First-principles data

La2PtAuGe4 [Amm2] by DFT (r2SCAN) -> mean Bader effective charge Q_B of La 1.59 e, mean Bader effective charge Q_B of Pt -1.25 e, mean Bader effective charge Q_B of Au -1.05 e, mean Bader effective charge Q_B of Ge -0.22 e
Y4NS2 [R-3m] by DFT (r2SCAN) -> mean Bader effective charge Q_B of Y 1.41 e, mean Bader effective charge Q_B of N -2.05 e, mean Bader effective charge Q_B of S -1.59 e
Tl2TiS4 [Pbca] by r2SCAN+rVV10 -> mean Bader effective charge Q_B of Tl 0.66 e, mean Bader effective charge Q_B of Ti 1.83 e, mean Bader effective charge Q_B of S -0.79 e
La2Au5Ge3 [Ibam] by DFT (r2SCAN) -> mean Bader effective charge Q_B of La 1.69 e, mean Bader effective charge Q_B of Au -0.74 e, mean Bader effective charge Q_B of Ge 0.11 e
Mn4Fe3Ga2 [P-1] by DFT (r2SCAN) -> mean Bader effective charge Q_B of Mn 0.28 e, mean Bader effective charge Q_B of Fe -0.12 e, mean Bader effective charge Q_B of Ga -0.38 e
Cs2ZnTiSe4 [Fddd] by r2SCAN+rVV10 -> mean Bader effective charge Q_B of Cs 0.81 e, mean Bader effective charge Q_B of Zn 0.73 e, mean Bader effective charge Q_B of Ti 1.65 e, mean Bader effective charge Q_B of Se -1.00 e
Ba2PdZn6Al [R-3m] by DFT (r2SCAN) -> mean Bader effective charge Q_B of Ba 1.21 e, mean Bader effective charge Q_B of Pd -0.97 e, mean Bader effective charge Q_B of Zn -0.31 e, mean Bader effective charge Q_B of Al 0.39 e
Ti4CoN2 [Cmcm] by DFT (r2SCAN) -> mean Bader effective charge Q_B of Ti 1.42 e, mean Bader effective charge Q_B of Co -1.95 e, mean Bader effective charge Q_B of N -1.86 e
B18H16S2 [P21/c] by r2SCAN+rVV10 -> mean Bader effective charge Q_B of B 0.65 e, mean Bader effective charge Q_B of H -0.59 e, mean Bader effective charge Q_B of S -1.12 e
Ca3CrN4 [Pmn21] by DFT (r2SCAN) -> mean Bader effective charge Q_B of Ca 1.47 e, mean Bader effective charge Q_B of Cr 1.82 e, mean Bader effective charge Q_B of N -1.56 e
TaNiAu [Imm2] by DFT (r2SCAN) -> mean Bader effective charge Q_B of Ta 1.33 e, mean Bader effective charge Q_B of Ni -0.35 e, mean Bader effective charge Q_B of Au -0.99 e
Zr2MnGe2 [P4/mbm] by DFT (r2SCAN) -> mean Bader effective charge Q_B of Zr 1.36 e, mean Bader effective charge Q_B of Mn 0.14 e, mean Bader effective charge Q_B of Ge -1.43 e